Computed values

With PET-MAD-S 1.6 (machine-learned potential), we obtain for cubic SnPo (space group No. 216) an elastic stiffness c11 of 28.74 GPa, an elastic stiffness c12 of 24.85 GPa and an elastic stiffness c44 of -0.08 GPa.
With DFT (PBEsol), we obtain for RuPt2 (space group I4/mmm) (remark: doubtful: the cell is unstable against strain in DFT) an elastic stiffness c11 of 281.2 GPa, an elastic stiffness c12 of 366.9 GPa, an elastic stiffness c13 of 197.1 GPa, an elastic stiffness c33 of 590.7 GPa and an elastic stiffness c44 of 177.2 GPa.
Calculations on cubic SnZn2Ca (space group No. 225) with PET-MAD-S 1.6 (machine-learned potential) yield an elastic stiffness c11 of 58.12 GPa, an elastic stiffness c12 of 43.88 GPa, an elastic stiffness c13 of 39.91 GPa, an elastic stiffness c33 of 63.42 GPa and an elastic stiffness c44 of 3.71 GPa.
Calculations on trigonal ZnPt3Sc2 (space group No. 164) with PET-OMat-S (machine-learned potential) yield an elastic stiffness c11 of 159.4 GPa, an elastic stiffness c12 of 130.0 GPa, an elastic stiffness c13 of 95.75 GPa, an elastic stiffness c33 of 211.7 GPa and an elastic stiffness c44 of -26.25 GPa.
Calculations on cubic PdPtHfAl (space group No. 216) with SevenNet-l3i5 (machine-learned potential) yield an elastic stiffness c11 of 158.2 GPa, an elastic stiffness c12 of 186.6 GPa and an elastic stiffness c44 of -465.8 GPa.
Calculations on tetragonal Pt2HfSi2 (space group No. 139) with MACE-MPA-0 (machine-learned potential) yield an elastic stiffness c11 of 140.5 GPa, an elastic stiffness c12 of 256.7 GPa, an elastic stiffness c13 of 195.3 GPa, an elastic stiffness c33 of 354.8 GPa and an elastic stiffness c44 of 42.67 GPa.
With hybrid DFT (HSE06), we obtain for RuPdO2 (space group R-3m) (remark: doubtful: the cell is unstable against strain in DFT) an elastic stiffness c11 of -163.8 GPa, an elastic stiffness c12 of 523.8 GPa, an elastic stiffness c13 of 181.8 GPa, an elastic stiffness c33 of 622.9 GPa and an elastic stiffness c44 of 61.08 GPa.
Calculations on tetragonal NbHf2LaO8 (space group No. 82) with DFT (PBEsol) (remark: doubtful: the cell is unstable against strain in DFT) yield an elastic stiffness c11 of 275.7 GPa, an elastic stiffness c12 of 103.1 GPa, an elastic stiffness c13 of 104.9 GPa, an elastic stiffness c33 of 238.7 GPa and an elastic stiffness c44 of 22.64 GPa.
Calculations on tetragonal MgSrO2 (space group No. 129) with SevenNet-l3i5 (machine-learned potential) (remark: doubtful: the cell is unstable against strain in DFT) yield an elastic stiffness c11 of -596.6 GPa, an elastic stiffness c12 of 855.7 GPa, an elastic stiffness c13 of 35.29 GPa, an elastic stiffness c33 of 170.4 GPa and an elastic stiffness c44 of 41.57 GPa.
With DFT (PBEsol), we obtain for cubic Ga3MgO (space group No. 221) (remark: doubtful: the cell is unstable against strain in DFT) an elastic stiffness c11 of 34.14 GPa, an elastic stiffness c12 of 74.09 GPa and an elastic stiffness c44 of -12.97 GPa.
With DFT (PBEsol), we obtain for rhombohedral VBaF6 (space group No. 166) (remark: doubtful: the cell is unstable against strain in DFT) an elastic stiffness c11 of 39.53 GPa, an elastic stiffness c12 of 96.49 GPa, an elastic stiffness c13 of 32.29 GPa, an elastic stiffness c33 of 109.8 GPa and an elastic stiffness c44 of -26.55 GPa.
With PET-MAD-S 1.6 (machine-learned potential), we obtain for cubic AlZnCa (space group No. 216) an elastic stiffness c11 of 66.46 GPa, an elastic stiffness c12 of 24.25 GPa and an elastic stiffness c44 of -1.19 GPa.
Calculations on Ti6GeSi (space group P-6m2) with PET-OMat-S (machine-learned potential) (remark: doubtful: the cell is unstable against strain in DFT) yield an elastic stiffness c11 of -307.1 GPa, an elastic stiffness c12 of 597.6 GPa, an elastic stiffness c13 of 91.16 GPa, an elastic stiffness c33 of 216.1 GPa and an elastic stiffness c44 of 52.91 GPa.
With DFT (PBEsol), we obtain for RbK2TaSe4 (space group I-42m) (remark: doubtful: the cell is unstable against strain in DFT) an elastic stiffness c11 of 33.33 GPa, an elastic stiffness c12 of 8.61 GPa, an elastic stiffness c13 of 7.70 GPa, an elastic stiffness c33 of 21.24 GPa and an elastic stiffness c44 of 0.47 GPa.
Calculations on tetragonal Sn3V (space group No. 139) with DFT (PBEsol) (remark: doubtful: the cell is unstable against strain in DFT) yield an elastic stiffness c11 of 60.16 GPa, an elastic stiffness c12 of 77.65 GPa, an elastic stiffness c13 of 58.11 GPa, an elastic stiffness c33 of 90.09 GPa and an elastic stiffness c44 of 15.89 GPa.
Calculations on trigonal LaZn2S3 (space group No. 164) with PET-OMat-S (machine-learned potential) (remark: doubtful: it relaxed to a cell whose proportions differ from the given one's by over 8%) yield an elastic stiffness c11 of 33.71 GPa, an elastic stiffness c12 of 39.02 GPa, an elastic stiffness c13 of 30.55 GPa, an elastic stiffness c33 of 77.11 GPa and an elastic stiffness c44 of -14.19 GPa.